Calculated properties

* Si_Cu substitutional defect at the (112) symmetric [1-10]-tilt grain boundary in θ-CuAl<sub>2</sub>, substitutional at the most compressed Cu site, one solute per 0.83 nm²: DFT (r2SCAN) (remark: not checked against measurements) bulk-to-segregation-site energy difference for the solute, substitutional in bulk CuAl<sub>2</sub> as reference (negative = exothermic segregation) 0.46 eV